PW91 gives neutral antisite C on the Si sublattice (CSi) (next to 4 Ge) in Ge5Si2C (P3m1, no. 156) ((0001) biaxial strain ε = -0.5% (indexed on the ordered crystal's axes), 32 atoms per cell, elemental reference states) (remark: doubtful: it includes the strain energy of another functional's geometry) a defect formation energy of 1.1 eV.
MACE-MPA-0 (machine-learned potential) gives a neutral missing Pb atom (VPb) (next to 10 Pb and 2 Sb) in Pb5Sb (R32, no. 155) (24-atom cell, Pb-rich growth conditions) a defect formation energy of 0.3 eV.
DFT-LDA predicts that neutral antisite Al on the Ga sublattice (AlGa) in CuAu-ordered GaAlAs2 (P-4m2, no. 115) (32-atom simulation cell, with respect to the elemental phases) (remark: doubtful: it includes the strain energy of another functional's geometry) has a defect formation energy of -0.3 eV.
DFT (PBE) gives neutral H at an interstitial site (H_i) in Pb2HfTiO6 (I4mm, no. 107) (30-atom simulation cell, with respect to the elemental phases) a defect formation energy of 1.3 eV.
MACE-MPA-0 (machine-learned potential) predicts that a neutral missing As atom (VAs) in K4BePAs (R3m, no. 160) (28-atom simulation cell, with respect to the elemental phases) has a defect formation energy of 3.2 eV.
WC gives a neutral O interstitial in SnSi2Ge3 (P3m1) (24-atom cell, from the pure elements) (remark: doubtful: it includes the strain energy of another functional's geometry) a defect formation energy of -2.1 eV.
PET-OMat-S (machine-learned potential) gives neutral antisite Zn on the Ir sublattice (ZnIr) in γ-Ir2Zn11 (26-atom cell, Ir-rich growth conditions) a defect formation energy of 1.4 eV.
MACE-MPA-0 (machine-learned potential) predicts that a neutral missing Ti atom (VTi) in KLaTi2O6 (P4/mmm, no. 123) (40-atom simulation cell, with respect to the elemental phases) has a defect formation energy of 14.0 eV.
DFT (PBEsol) gives a neutral Ga self-interstitial (Ga_i) in InGaN2 (P3m1, no. 156) (48-atom simulation cell, with respect to the elemental phases) a defect formation energy of 4.6 eV.
DFT (PBE) gives a neutral missing Nb atom (VNb) in NbMo (Cmmm, no. 65) (32-atom cell, Mo-rich growth conditions) a defect formation energy of 3.4 eV.
DFT-LDA predicts that a neutral missing Mo atom (VMo) (site 2 of 2) in MoSiC2 (P3m1, no. 156) (32-atom simulation cell, with respect to the elemental phases) (remark: doubtful: it includes the strain energy of another functional's geometry) has a defect formation energy of 4.0 eV.
MACE-MPA-0 (machine-learned potential) predicts that a neutral missing Si atom (VSi) (next to 6 Ni and 3 Pd) in PdNiSi (P31m, no. 157) (27-atom simulation cell, with respect to the elemental phases) has a defect formation energy of 2.9 eV.